Computed values

Crystal, Space group, Case, Functional, Remark, E_f [eV]
GeSi3, P21/m, "neutral H interstitial, 32-atom cell, Ge-rich", MACE-MPA-0 (machine-learned potential), -, 1.00
tetragonal VIr, -, "neutral B interstitial (B(i)), in-plane strain: +0.75% biaxial, plane: (001), cell size: 32 atoms, μ_Ir at the Ir-rich limit", optB88-vdW, doubtful: it includes the strain energy of another functional's geometry, 0.64
Zn3S2Se, P21, "neutral Se-on-S antisite (site 2 of 2), 24-atom cell, from the pure elements", PET-OMAD-S (machine-learned potential), -, 0.34
Si2CGe, P3m1, "neutral F interstitial (F(i)), 36-site supercell, all Δμ = 0 relative to the elemental phases", PBEsol, -, -2.63
LiAg, P3m1, "neutral Ag vacancy (site 2 of 2), 36-atom cell, Ag-rich", PBE+D3(BJ), doubtful: it includes the strain energy of another functional's geometry, 1.24
Sn5SiGe6, P31m, "neutral Ge vacancy (VGe) (site 1 of 3), 36-site supercell, all Δμ = 0 relative to the elemental phases", PBE+rVV10L, doubtful: it includes the strain energy of another functional's geometry, 1.64
Pb2ScNbO6, Amm2, "neutral O vacancy (VO) (next to 1 Nb), 30-site supercell, all Δμ = 0 relative to the elemental phases", SevenNet-l3i5+D3(BJ) (machine-learned potential), -, 4.71
NaSr2O6Cl, Fm-3m, "neutral Na vacancy (VNa), 40-site supercell, all Δμ = 0 relative to the elemental phases", PBE+D3, doubtful: it includes the strain energy of another functional's geometry, 3.04
alpha-Al2O3, R-3c, "neutral O interstitial, 40-atom cell, Al-rich", PBE, -, 8.75
BaSrF2I2, Imma, "neutral Ba-on-Sr antisite, 24-atom cell, from the pure elements", PBE, -, -0.17
AlB2-type ZrB2, P6/mmm, "neutral B interstitial (B(i)), Zr-rich environment, 24 atoms per supercell", PET-OMat-S (machine-learned potential), -, 7.13
MgZnGe2O6, Pmc21, "neutral antisite Mg on the Zn sublattice (MgZn), 40-site supercell, all Δμ = 0 relative to the elemental phases", PBE, -, -2.86
InGa2AlO6, Cm, "neutral Ga vacancy (VGa) (6-fold site), 30-site supercell, all Δμ = 0 relative to the elemental phases", PBEsol, -, 9.10
MoSeTe, P-6m2, "neutral Mo interstitial (Mo(i)), 24-atom supercell at -0.75% equibiaxial strain parallel to (0001), pure elements as reservoirs", rev-vdW-DF2, -, 3.18
RhNiAs, P4/nmm, "neutral antisite As on the Rh sublattice (AsRh), 24-site supercell, all Δμ = 0 relative to the elemental phases", PBEsol, -, 2.94
PtSeTe, P3m1, "neutral Se vacancy (VSe), 27-site supercell, all Δμ = 0 relative to the elemental phases", rev-vdW-DF2, -, 1.89
WMo3S8, Pmm2, "neutral Mo vacancy (VMo) (site 2 of 3), 24-site supercell, all Δμ = 0 relative to the elemental phases", SevenNet-l3i5+D3(BJ) (machine-learned potential), -, 5.03
B1 LuS, -, "neutral B interstitial (B(i)), Lu-rich environment, 32 atoms per supercell", SevenNet-l3i5 (machine-learned potential), -, 2.45
Sn3N4, P31c, "neutral Sn vacancy (site 1 of 2), 28-atom cell, N-rich", PET-OMat-S (machine-learned potential), -, 8.56
alpha-SnO, P4/nmm, "neutral Sn vacancy, under -0.75% of biaxial strain in the (001) plane, 32-atom cell, O-rich", PBE+D3(BJ), -, -0.57
Hf2SnSiO8, I-4m2, "neutral Hf vacancy (VHf) (4-fold site), 24-site supercell, all Δμ = 0 relative to the elemental phases", r²SCAN, -, 18.51
PdCd3, Pm-3m, "neutral Pd interstitial (Pd(i)), Pd-rich environment, 32 atoms per supercell", r²SCAN, -, 1.32
In4Te2SeS, P3m1, "neutral S vacancy (VS), 32-site supercell, all Δμ = 0 relative to the elemental phases", PBE+D3(BJ), doubtful, 2.63
GeSi5N8, I-4, "neutral Si vacancy (site 2 of 2), 28-atom cell, from the pure elements", LDA, doubtful: it includes the strain energy of another functional's geometry, 10.80